According to vdW-DF3-opt1, a (0001)-oriented Mn surface (P6₃/mmc) (15.9 Å film) has a surface energy of 3.01 J/m².
At the HSE06 level, a (110)-oriented SrGeF₆ surface (Fm3̄m) (8.9 Å film) shows an ionization potential of 9.35 eV.
As measured, AlGdO3 (Pnma) has an ordered moment of 6.1 μB (for Gd, below 0.83 of the Néel temperature, neutron diffraction). According to EV93, AlGdO₃ perovskite has a largest spin moment on one atom of 6.757 μB.
At the PBEsol level, a (010)-oriented Al₂Fe₂La₂C surface (C2/m) (8.4 Å film) shows a theoretical band gap of 0.00 eV.
At the r2SCAN+rVV10 level, the (001) surface of FeGeO3 clinopyroxene (C2/c) (10.0 Å film) shows an electron affinity of 4.53 eV.
According to rev-vdW-DF2, CrSb₃Se₄S₄ (C2/m) has a density of states within about 0.4 eV of the Fermi level of 0.323 states/eV per atom, a spin polarisation near the Fermi level of -2.51 %, a largest spin moment on one atom of 2.205 μB and an energy of mixing from CrSb3S8 and CrSb3Se8 in the R-3m structure of 1.721 meV/atom.
According to PET-MAD-S 1.6 (machine-learned potential), PtIrZr₄ (P4/mcc) has a volume of 20.3 Å³ per atom.
At the PBEsol level, Sc₆Y₂Sb₇As (Imm2) shows a volume of 24.9 Å³ per atom.
At the PET-OMat-S (machine-learned potential) level, AlB₄N₄P (Cm) shows a shear modulus (Hill average) of 207.9 GPa, a Young's modulus (Hill average) of 491.6 GPa, a highest zone-centre vibration of the computed cell of 1043 cm⁻¹, an energy of mixing from B5N4P and Al5N4P in the Imm2 structure of 64.46 meV/atom, a Poisson's ratio (Hill average) of 0.182 and a Vickers hardness (empirical estimate) of 31.39 GPa.
According to HSE06, a (010)-oriented CuAgLa₂ surface (Pmn2₁) (7.5 Å film) has a density of states within about 0.2 eV of the Fermi level of 0.619 states/eV per atom.
At the HSE06 level, a neutral vacant Sc site (Va_Sc) in AuSc₂Mg (P4/mmm) (32-atom cell) shows a density of states within about 0.4 eV of the Fermi level of 0.481 states/eV per atom.
At the PET-MAD-S 1.6 (machine-learned potential) level, TiSi₆C₇ (Imm2) shows a formation energy of -0.30 eV per atom.
At the PBEsol+DMFT level, a substitutional Au impurity at the Pt site (Au_Pt) (site 2 of 5) in Pt₁₂FeV₃ (P4/mmm) (8.33% Au) shows a largest lasting moment of a d shell in the paramagnet of 2.777 μB and a largest instantaneous moment of a d shell of 2.892 μB.
According to MACE-MPA-0 (machine-learned potential), the (110) surface of Cs2TcBr6 (Fm-3m) (11.1 Å film) has a surface energy of 0.07 J/m².
According to N12, a (110)-oriented GaPd₂Ti₂Sb surface (I4̄2d) (8.5 Å film) has a work function of 3.76 eV.
At the r2SCAN+D3(BJ)-ATM level, TaLi₃O₄ (C2/m) shows a formation energy of -2.69 eV per atom.
According to vdW-DF-C09, a (100)-oriented CoFeLaB₂ surface (I4̄m2) (5.4 Å film) has a work function of 3.66 eV.
At the rev-vdW-DF2 level, a nanosheet of Ti₂ZrTe₆ (P3̄1m) (1 layer) (remark: doubtful: two programs disagree under rev-vdW-DF2) shows a cleavage energy of 0.37 J/m².
According to HSE06, the (101) surface of TaNb4Mn5 (P4/mmm) (8.9 Å film) has a theoretical band gap of 0.00 eV.
According to PBEsol, neutral antisite At on the Zn sublattice (At_Zn) in ZnAt₂ (I4̄2d) (30-atom cell) has a net spin moment of the cell of 3 μB and a largest spin moment on one atom of 0.851 μB.
At the r2SCAN+rVV10 level, a (112̄0)-oriented CuCs₅Sb₂ surface (R3̄m) (9.5 Å film) shows an electron affinity of 1.91 eV.
According to r2SCAN+rVV10, neutral antisite La on the Ca sublattice (La_Ca) (next to 12 Ca) in La₂Ca₃ (R3̄m) (35-atom cell) has a density of states within about 0.4 eV of the Fermi level of 1.314 states/eV per atom.
According to HSE06, a (110)-oriented Al₂ScLa surface (P4/mmm) (7.5 Å film) has a density of states within about 0.2 eV of the Fermi level of 0.793 states/eV per atom.
At the r2SCAN+SOC level, neutral antisite Ru on the Ta sublattice (Ru_Ta) in PdPtRuTa (Pmmm) (32-atom cell, from the pure elements) (remark: doubtful: it includes the strain energy of another functional's geometry) shows a formation energy of 3.54 eV.
At the PBEsol level, Sn₂PdLa (Cmcm) shows a density of states within about 0.2 eV of the Fermi level of 0.459 states/eV per atom.
At the r2SCANh level, YScN2 (R3m) shows a theoretical widest gap near the Fermi level of 0.915 eV and a theoretical gap between filled and empty levels of 0.915 eV.
At the AM05 level, a neutral vacant Nb site (Va_Nb) (site 1 of 5) in RhMoNb₁₄ (P4/mmm) (32-atom cell) shows a density of states within about 0.4 eV of the Fermi level of 1.129 states/eV per atom.
At the r²SCAN level, a substitutional Pt impurity at the Mo site (Pt_Mo) in MoP₂ (Cmc2₁) (1 in 12) shows a lattice constant a of 3.174 Å, a lattice constant b of 11.22 Å, a lattice constant c of 5.012 Å, a mean distance from the doped site to its 7 nearest neighbours of 2.560 Å and a change in volume per atom of 0.810 %.
At the SOGGA level, a substitutional Ag impurity at the Pd site (Ag_Pd) in Sn₃Au₂Pd (R3̄c) (1 in 4) shows a substitution energy of 1.06 eV.
At the r²SCAN level, neutral antisite Sb on the P sublattice (Sb_P) in Sc₆AsP₂Sb₃ (C2/m) (36-atom cell, from the pure elements) shows a formation energy of 1.35 eV.
At the PBEsol level, AlZrSc (I4mm) shows an elastic Debye temperature of 393.2 K.
At the r²SCAN level, Pd3Bi (Pmma) shows a density of states within about 0.4 eV of the Fermi level of 0.484 states/eV per atom.